{"formula": "tetragonal Pb4TeSSe2", "sg": "I4/mmm, no. 139", "xc": "MACE-MPA-0 (machine-learned potential)", "volume [Å³ per atom]": 31}
{"formula": "monoclinic TaReS4", "sg": "Pm, no. 6", "case": "atomically thin sheet, 2-layer slab", "xc": "r2SCAN+rVV10", "remark": "doubtful", "electron affinity [eV]": 4.6}
{"formula": "orthorhombic ZrO2", "sg": "Ccce, no. 68", "case": "-3.6% biaxial strain in the (110) plane", "measured": "ZrO2 (phase not stated): band gap = 5.8 eV (gate oxide)", "xc": "PBE0", "theoretical widest gap near the Fermi level [eV]": 6.203, "theoretical gap between filled and empty levels [eV]": 6.203}
{"formula": "Ga5As4Sb", "sg": "R3m", "case": "(11-20) surface, 4.1 Å film", "xc": "PBE", "ionization potential [eV]": 5.1}
{"formula": "orthorhombic TiMo", "sg": "Cmmm, no. 65", "case": "(100) facet, 11.1 Å thick layer", "xc": "r2SCAN", "remark": "doubtful: it includes the strain energy of another functional's geometry", "surface energy [J/m²]": 2.6}
{"formula": "orthorhombic FeNiB2", "sg": "Pmn21, no. 31", "xc": "SevenNet-l3i5 (machine-learned potential)", "remark": "doubtful: it relaxed to a cell whose proportions differ from the given one's by over 8%", "formation energy [eV per atom]": -0.3}
{"formula": "rhombohedral TaSiC2", "sg": "R3m, no. 160", "case": "(11-20) facet, 6.4 Å thick layer", "xc": "PBEsol", "surface energy [J/m²]": 2.1}
{"formula": "hexagonal AuZnGa", "sg": "P-62m, no. 189", "case": "(10-10) facet, 18.8 Å thick layer", "xc": "r2SCAN", "mean distance to the nearest neighbour [Å]": 2.637, "distance between the film's outermost nuclei [Å]": 17.07, "shortest distance between two atoms [Å]": 2.571}
{"formula": "Nb2As3P", "sg": "Cm", "case": "(010) surface, 5.0 Å film", "xc": "HSE06", "theoretical band gap [eV]": 0.0}
{"formula": "stumpflite (PtSb)", "case": "Pt-site Ag, substitution level 1/16", "xc": "PET-OMAD-S (machine-learned potential)", "substitution energy [eV]": 1.0}
{"formula": "rhombohedral ZnSiN2", "sg": "R-3m, no. 166", "case": "(11-20) facet, 8.5 Å thick layer", "xc": "PBE", "mean distance to the nearest neighbour [Å]": 1.858, "distance between the film's outermost nuclei [Å]": 7.910, "shortest distance between two atoms [Å]": 1.739}
{"formula": "Co", "case": "(001)-cut slab, around 10 angstroms thick, outermost cobalt swapped out for copper", "xc": "PBEsol", "mean distance to the nearest neighbour [Å]": 2.436, "height between the outermost atoms [Å]": 8.712, "distance from a replaced site to the nearest atom of the rest of the film [Å]": 2.486}
{"formula": "monoclinic HfZr2TiS4O4", "sg": "C2, no. 5", "xc": "r2SCAN", "hole mass (harmonic mean over directions) [m_e]": 0.352}
{"formula": "Pt2GeSi", "case": "(100) film, about 7 Å thick (on the ordered crystal's own axes), with Pb for the outermost Ge", "xc": "PBEsol", "mean distance to the nearest neighbour [Å]": 2.437, "height between the outermost atoms [Å]": 6.772, "distance from a replaced site to the nearest atom of the rest of the film [Å]": 2.829}
{"formula": "tetragonal InGaN2", "sg": "P-4m2, no. 115", "xc": "PBEsol", "remark": "doubtful: it includes the strain energy of another functional's geometry", "energy of mixing from InN and GaN in the F-43m structure [meV/atom]": 46.06}
{"formula": "monoclinic YSc4N5", "sg": "C2/m, no. 12", "xc": "PBE", "formation energy [eV per atom]": -1.9}
{"formula": "orthorhombic Al2PAs", "sg": "Pmn21, no. 31", "case": "(100) facet, 3.9 Å thick layer", "xc": "WC", "ionization potential [eV]": 5.8}
{"formula": "orthorhombic TiW2", "sg": "Fmmm, no. 69", "case": "(001) facet, 6.7 Å thick layer", "xc": "LDA", "work function [eV]": 5.3}
{"formula": "rhombohedral In5P2As3", "sg": "R3m, no. 160", "case": "(11-20) facet, 8.5 Å thick layer", "xc": "PBEsol", "surface energy [J/m²]": 0.6}
{"formula": "monoclinic SnGeTe2", "sg": "Cm, no. 8", "case": "(010) facet, 6.4 Å thick layer", "xc": "r2SCAN", "mean distance to the nearest neighbour [Å]": 2.750, "distance between the film's outermost nuclei [Å]": 4.201, "shortest distance between two atoms [Å]": 2.528}
{"formula": "Zn5SSe4", "sg": "R3m", "case": "(11-20) surface, 6.0 Å film", "xc": "PBE", "ionization potential [eV]": 5.8}
{"formula": "tetragonal MnFePtNi", "sg": "P4mm, no. 99", "case": "Fe-site Ag, substitution level 1/8", "xc": "LDA", "substitution energy [eV]": 0.7}
{"formula": "tetragonal InAlSb2", "sg": "P-4m2, no. 115", "case": "neutral Al antisite on the In site, cell size N_atoms = 32", "xc": "PBEsol", "mean outward shift of the defect site's first shell of neighbours [Å]": -0.117, "largest shift of a host atom [Å]": 0.117}
{"formula": "In2GaAlAs4", "sg": "Cm", "case": "(010) surface, 4.2 Å film", "xc": "PBE", "ionization potential [eV]": 5.3}